Crystal; Space group; Case; Theory; Remark; Interaction energy of the pair (negative for attraction) [eV]
Sn2Si6C2Ge5P; No. 8; pair in the middle configuration; HSE; doubtful: it includes the strain energy of another functional's geometry; 0.023
Mn2Ag13Bi6O18; No. 160; two widely spaced dopants; HSE; doubtful: it includes the strain energy of another functional's geometry; 1.387
Sn6Ge14As; No. 8; pair in the middle configuration; vdW-DF-cx; doubtful: it includes the strain energy of another functional's geometry; 0.368
In7PdSb8; No. 115; two widely spaced dopants; MACE-MPA-0+D3(BJ) (machine-learned potential); -; 0.190
Ru8PtRh3; P1; close pair; r2SCAN+SOC; doubtful: it includes the strain energy of another functional's geometry; -0.021
Hg2Sb12Se7Te14; No. 146; two widely spaced dopants; SevenNet-0+D3(BJ) (machine-learned potential); -; 0.036
Zn13Fe2S6Se9; No. 1; two widely spaced dopants; GGA-PBEsol; doubtful: the reference from which the result counts may be unsound; -0.074
MgAg5Bi2Se8; P-42m; middle pair; SG4; doubtful: it includes the strain energy of another functional's geometry; 0.034
Pd8PtTe6; No. 1; two widely spaced dopants; HSE; doubtful: it includes the strain energy of another functional's geometry; 0.106
CoSi31; P1; far pair; r2SCAN+rVV10; doubtful: it includes the strain energy of another functional's geometry; 0.259
La3Ni3Au3Sn5Sb; No. 1; dopants close together; GGA-PBEsol; doubtful: the reference from which the result counts may be unsound; 0.001
ordered Ga3.5Al3.5O6F; No. 2; pair in the middle configuration; r2SCAN+SOC; doubtful: it includes the strain energy of another functional's geometry; -0.155
Sc4Al4SO11; No. 1; dopants close together; r²SCAN; -; -0.785
Y3Ag3Al7Ge; No. 1; two widely spaced dopants; N12; doubtful: it includes the strain energy of another functional's geometry; 0.019
Ca4Ta4SO13; No. 25; pair in the middle configuration; r2SCAN+rVV10; doubtful: it includes the strain energy of another functional's geometry; -2.274
Cs3Ca3SeI8; No. 1; pair in the middle configuration; PET-OMat-S (machine-learned potential); -; -0.631